First-principles data

Compound  Space group  Theory  Real part ε1 of the complex permittivity for 633 nm light  Absorptive part ε2 of the complex permittivity for 633 nm light
Nb8Sn2Ge  C2/m, no. 12  r2SCAN  5.3  28
YMg11Al  C2/m, no. 12  r2SCAN  -26  24
Zr2Fe3Ni  P63/mmc, no. 194  r2SCAN  -3.3  29
CaRhSb2  P4/nmm, no. 129  r2SCAN  -5.4  16